Calculated properties

Formula  Symmetry  Case  Theory  Remark  Result
tetragonal ordered Ga0.5Al0.5Sb  P-4m2  Ti dopant on a Ga site, an ordered alloy  G0W0 from r2SCAN + r2SCAN+rVV10 relaxation energies  spin-orbit coupling matters here, and is left out; less sure for a partly filled d or f shell; not converged with the cell's size; not checked against measurements  transition level above valence band (+1/0) 0.52 eV
H-covered Ru(0001) (θ = 1 ML, fcc sites)  -  C atom (in C16H40N4Ta, which has no bond to the surface; bonded to 2 H, N and C; one of 6 alike) of reacted Ta(NtBu)(NEt2)3 (turned into C16H40N4Ta (with H from the slab, with no bond to the surface)), coverage 0.63 per nm²  PBEsol ΔSCF on r2SCAN+rVV10 geometries  its lab check passed, but had no case like this; other products may be lower; the hole is probably overscreened in this small cell; a charge-transfer final state, so the main line may lie higher  core-level C 1s binding energy (from the Fermi level, calibrated to one measured line) 286.91 eV
HfO2 (amorphous) contacted on both sides by Ti3AlC(001)  -  added Al atom (bonded to 4 O at 1.74 to 1.81 Å; 2.9 Å into the amorphous HfO2 from the electrode's outer plane) at Al on Hf's site (2.9 Å into the amorphous HfO2 from the electrode's outer plane) in a stack  PBEsol ΔSCF on r2SCAN geometries  atoms' shifts narrowly missed their lab check; one small model of the interface; includes a wider rearrangement of the stack; the stack's own moments are left out; the frozen core made Al's shifts 12% off in test molecules  core-level Al 2p binding-energy shift (relative to the mean line inside the electrode without the defect) 3.06 eV; initial-state part of the Al 2p shift (relative to the mean line inside the electrode without the defect) 1.72 eV; final-state (screening) part of the Al 2p shift (relative to the mean line inside the electrode without the defect) 1.34 eV
unfunctionalized hexagonal La2O3(0001)  -  ligand transfer O* + SOCl2 → O-SOCl* + Cl*, which hands Cl to a top La atom (originally bonded to 6 O), 1.20 nm² cell  rev-vdW-DF2//r2SCAN+rVV10  not checked against measurements; a lower path may exist  activation barrier (from the adsorbed state) 0.05 eV; transition-state energy (relative to the separated reactants) -0.74 eV; reverse barrier 1.27 eV; overall barrier (largest rise from any state to a later one) 0.05 eV
baddeleyite (zirconium dioxide)  -  Gd dopant on a Zr site, in the growth that favours it most, with chemical potentials relative to the elements of -7.91 eV for Gd and -9.04 eV for Zr  r2SCAN with HSE06 band edges  the guest's 4f shell is frozen; not checked against measurements  formation energy with Fermi level at valence band top (charge +1) 1.22 eV
cubic yttria  Ia-3  interstitial Ni atom  DD-RSH-CAM  a lower state may be missing; less sure for a partly filled d or f shell; the host's gap may be too wide; this method missed its lab check  transition level above valence band (+2/+1) 5.06 eV; transition level below conduction band (+2/+1) 2.02 eV
amorphous oxide of Ga and Zn in the atomic ratio 2:1  -  Ga atom (bonded to 6 O; 3.63 Å from the defect) at an O vacancy (charge 0; the missing O was bonded to 2 Ga and 2 Zn; nearest metals Ga at 1.6 Å, Ga at 1.8 Å, Zn at 2.5 Å, Zn at 2.6 Å and Zn at 2.8 Å)  HSE06 on r2SCAN geometries  such values missed their lab check; a learned potential made the glass  quadrupole coupling C_Q of ⁷¹Ga 14.9 MHz
intragranular diffusion of C in bulk Ir  -  -  RPBE  the same calculation in r2SCAN missed its lab check  migration barrier of the interstitial C 1.49 eV
Si–H bond cleavage in Si(SiH3)3-H (Si cluster model) by H2O in aqueous solution  -  6 further explicit waters, in pure water, direct path with no adduct  ωB97M-V/C-PCM//B3LYP-D4  this method missed its lab check  Gibbs energy of the reactant complex relative to the separated reactants (25 °C) 29.4 kJ/mol; Gibbs energy of the transition state relative to the separated reactants (Si-O forms, Si-H breaks and 4 H transfers, 25 °C) 155.6 kJ/mol; Gibbs energy of the product complex relative to the separated reactants (25 °C) -13.6 kJ/mol
cubic zinc telluride  -  defect pair of a P dopant on a Te site and an interstitial H atom, in its lowest form at each charge  HSE06  not checked against measurements  change in formation energy at a hydrostatic volume change of -1.5% (charge 0) -17 meV; change in formation energy at a hydrostatic volume change of +1.5% (charge 0) 14 meV; change in formation energy at -2% biaxial strain in the (001) plane in the most favourable orientation (charge 0) -28 meV; change in formation energy at +2% biaxial strain in the (001) plane in the most favourable orientation (charge 0) 12 meV; change in formation energy at -1% strain under uniaxial stress along [110] in the most favourable orientation (charge 0) -15 meV; change in formation energy at +1% strain under uniaxial stress along [110] in the most favourable orientation (charge 0) -8 meV
α-aluminum oxide  -  defect pair of a La dopant on an Al site and an O self-interstitial, charge -1, spin 1/2, about C1 symmetry, nucleus: O with 4 Al at 1.82 to 2.02 Å, 3.9 Å from the atom with the most spin  DD-PBE0 on HSE06 geometries  this charge is never the stable one  isotropic ¹⁷O hyperfine coupling a -15.4 MHz; axial ¹⁷O hyperfine coupling b (A∥ = a + 2b) -4.02 MHz; quadrupole coupling eQVzz/h of ¹⁷O 2.20 MHz; net spin on the atom (in its Voronoi cell) 0.021 electrons
wet-etch step in which H3PO4(aq) cleaves the Ga-O bond of Ga(OH)2(H2O)-OIn(OH)2(H2O) (a cluster standing in for IGZO, ITO or another oxide of In, Ga, Zn or Sn)  -  3 further explicit waters, etchant at 1 mol/L, a path on which the metal first binds the new group  r2SCAN-D4/SMD//B3LYP-D4  this method missed its lab check; the change with temperature is unreliable; the metal has fewer neighbors than in many solids, so may react far more easily than its film; the metal may hold too few waters; ωB97M-V's barriers on metals are below measured ones; forms with a further bridge, which can be much lower, were left out  log10 of the Eyring rate per bond in s⁻¹ (80 °C, 1 mol/L of etchant) 6.5; log10 of the Eyring rate per bond in s⁻¹ (160 °C, 1 mol/L of etchant) 7.8